Calculated properties

vdW-DF-cx gives Zr3HfGe2N2 [No. 156] (remark: doubtful: it includes the strain energy of another functional's geometry) a formation energy of -1.42 eV/atom.
DFT (PBEsol) gives Ir2CaSiP [No. 107] (on the lattice of CaCo2SiP) a resistivity from phonons at 300 K (in the basal plane) of 18.80 μΩ cm, a resistivity from phonons at 300 K (along c) of 8.855 μΩ cm, an electron-phonon coupling constant λ of 0.316 and an electrons' mean free path at 300 K of 12.29 nm.
rVV10 predicts that Ga2Ag2SSe3 [No. 160] has a formation energy of -0.07 eV/atom.
SG4 predicts that LaRhAl4Si2 [P4/mmm] (on the lattice of SrRhAl4Si2) has a density of states within about 0.2 eV of the Fermi level of 0.315 states/eV per atom.
optB88-vdW predicts that Hg3BeTe4 [No. 215] has a formation energy of -0.12 eV/atom.
DFT (PBEsol) gives TiSr6O8 [No. 225] a static dielectric constant of 21.4.
DFT (PBEsol) predicts that antiperovskite Mn4N [Pm-3m] (+1% uniaxial strain along [001]) (remark: doubtful) has a density of states within about 0.2 eV of the Fermi level of 0.919 states/eV per atom, a spin polarisation near the Fermi level of 61.90 %, a largest spin moment on one atom of 3.072 μB, an energy relative to the unstrained cell of 0.718 meV/atom and a uniaxial stress, positive in tension of 3.166 GPa. Experimentally, unstrained Mn4N (Pm-3m) has an ordered moment of 3.8 μB (for Mn, 1a site).
r2SCAN meta-GGA gives AlNi3 [No. 225] a density of 7.665 g/cm³, a mean distance to the nearest neighbour of 2.427 Å, a lattice constant a of 5.604 Å and a mean distance from the Ni site to its 8 nearest neighbours of 2.427 Å. Measurements on AlNi3 (Pm-3m) find a density of 7.5 g/cm³.